compound  space group  system  method  energy of substitution [eV]
InAgSe₂  R-3m  Pb_Ag center, 1 in 7  PET-MAD-S 1.6 (machine-learned potential)  -0.66
AlNb₄C₂P  P-6m2  Si_Al center, 1 in 4  PET-OMat-S (machine-learned potential)  0.00